Calculated properties

r2SCAN run on Co2Al3Si in Fd-3m, cubic finished: formation enthalpy = -0.45 eV per atom
r2SCAN run on Zr9Co2P4 in P4/mbm, tetragonal finished: formation enthalpy = -1.02 eV per atom
r2SCAN run on Y5CN4 in R-3m, rhombohedral finished: formation enthalpy = -1.57 eV per atom
r2SCAN run on RbCrP2S7 in C2, monoclinic finished: formation enthalpy = -0.73 eV per atom